{"formula": "free-standing (111) slab of monoclinic (P21/c) ZrO2 with 5 cation layers", "case": "with 1 × (O added as a peroxide) on each face per 49 Å² cell", "xc": "r2SCAN+rVV10", "remark": "not checked against measurements", "cation layer 1 effective coordination number (layers numbered from the surface, mean of top and bottom)": 6.0, "cation layer 2 effective coordination number (layers numbered from the surface, mean of top and bottom)": 6.7, "cation layer 3 effective coordination number (layers numbered from the surface, mean of top and bottom)": 6.7}
{"formula": "freestanding Hf0.5Zr0.5O2 membrane with (101) faces and 8 cation layers, derived from the polar oIII polymorph (Pca2_1)", "case": "polar axis c, Hf and Zr in alternate planes, with 1 × (O replaced by 2 F) on each face per 37 Å² cell", "xc": "r2SCAN+rVV10", "remark": "not checked against measurements; it may have no barrier to the lower form; only metastable", "effective coordination number in cation layer 1, counted from the positively polarized surface": 5.7, "effective coordination number in cation layer 2, counted from the positively polarized surface": 6.4, "effective coordination number in cation layer 3, counted from the positively polarized surface": 6.6, "effective coordination number in cation layer 4, counted from the positively polarized surface": 6.5, "effective coordination number in cation layer 5, counted from the positively polarized surface": 6.3, "effective coordination number in cation layer 6, counted from the positively polarized surface": 6.5}
{"formula": "freestanding HfO2 membrane with (111) faces and 5 cation layers, derived from the polar oIII polymorph (Pca2_1)", "case": "polar axis c, with 3 H2O taken up on each face and 1 × (H⁺ taken off on the positive face and H⁺ added on the negative face) per 45 Å² cell", "xc": "r2SCAN+rVV10", "remark": "not checked against measurements", "effective coordination number in cation layer 1, counted from the positively polarized surface": 6.5, "effective coordination number in cation layer 2, counted from the positively polarized surface": 6.7, "effective coordination number in cation layer 3, counted from the positively polarized surface": 6.8, "effective coordination number in cation layer 4, counted from the positively polarized surface": 6.8, "effective coordination number in cation layer 5, counted from the positively polarized surface": 6.7}